Within HISS, the (110) surface of AuAg6Zn2 [C2/m] (11.4 Å film) is found to have a calculated bandgap of 0.00 eV. Within hybrid DFT (HSE06), PbLiCsSe2 [C2/m] is found to have a calculated bandgap of 2.16 eV. A thin film exposing the (10-10) face of Al3Pd2RhHf3 (about 12 Å thick (on the ordered crystal's own axes), with Li for the outermost Pd) was studied in hybrid DFT (HSE06), where its calculated bandgap equals 0.00 eV. Within hybrid DFT (HSE06), BeZnTe2 [Pmn21] is found to have a calculated bandgap of 2.64 eV. AgInSn [F-43m] was studied in WC, where its calculated bandgap equals 0.00 eV. Within hybrid DFT (HSE06), a thin film exposing the (100) face of IrY2Si2 (about 13 Å thick (on the ordered crystal's own axes), with Sc for the outermost Y) is found to have a calculated bandgap of 0.00 eV. K2BC3N3 (010) [Fdd2] (10.0 Å film) was studied in hybrid DFT (HSE06), where its calculated bandgap equals 3.16 eV. A thin film exposing the (10-10) face of Cu3Ca2 (about 11 Å thick, with Eu for the outermost Ca) was studied in HISS, where its calculated bandgap equals 0.00 eV.